Formula	Case	Method	Remark	d_min(H–Ta), adsorbate H to surface Ta [Å]	Al-C bond length of the adsorbed species [Å]	C-H bond length of the adsorbed species [Å]	Al-H bond length of the adsorbed species [Å]
AlH(CH3) adsorbed on Al-terminated Al3Ta(110) precovered with 7.2 Br per nm²	1.4 nm² cell	rev-vdW-DF2	the surface itself rearranges; an adsorbed state may be short-lived; the layer has a lower arrangement that the search missed; may include a further rebuilding of the surface	1.96	1.95	1.10	1.78